Simulation summary

Task: estimate the r2SCAN result for ruthenium dissolved at low concentration in Y3Ag2Al7 (R-3m) (remark: it replaces Al; with a chemical potential of -0.44 eV for the replaced atom).
Answer: dissolution energy from the elemental solute -0.86 eV

Task: estimate the r2SCAN result for a self-trapped hole (STH) in ordered In1.5Al0.5O3 (R-3).
Answer: polaron self-trapping energy 0.36 eV, level position above the VBM 1.03 eV and lattice deformation energy 0.67 eV

Task: estimate the r²SCAN with HSE06 band edges result for a missing O atom in KIO4 (potassium metaperiodate) (I4_1/a) (in equilibrium with the competing phases the host would decompose into) (remark: further charges may be stable).
Answer: formation energy with the Fermi level at midgap 0.01 eV

Task: estimate the r2SCAN result for a (110) slab of Pd5Ge (C2/m) (Pd termination above Pd and Ge).
Answer: isotropic surface stress f (tensile positive) 2.3 N/m

Task: estimate the r²SCAN with HSE06 band edges result for C at the N position in Sr2ZnN2 (I4/mmm) (remark: further charges may be stable).
Answer: ε(-/0) − E_v 1.11 eV and E_c − ε(-/0) 0.57 eV

Q: What does r2SCAN give for the Ge-vacancy pair (Ge_Y–v_O) in cubic yttrium(III) oxide (Ia-3)?
A: The binding energy E_b ((Ge_Y-v_O)^3+ formed from Ge_Y^+ + v_O^2+, positive if bound) is 0.61 eV, the binding energy E_b ((Ge_Y-v_O)^+ formed from Ge_Y^+ + v_O^0, positive if bound) is 2.52 eV and the binding energy E_b ((Ge_Y-v_O)^- formed from Ge_Y^- + v_O^0, positive if bound) is 1.25 eV.

Q: What does r²SCAN+U give for a (11-1) slab of SrCrF6 (C2/m) (2 F termination above SrCrF2)?
A: The displacement of surface fluorine atoms away from the middle of the slab is 0.05 Å.

Task: estimate the r2SCAN result for a (100) slab of Ca2Sn3O8 (C2/m) (Ca termination above 4 O).
Answer: occupied surface-state energy referenced to the valence band top 0.12 eV and isotropic surface stress f (tensile positive) -1.2 N/m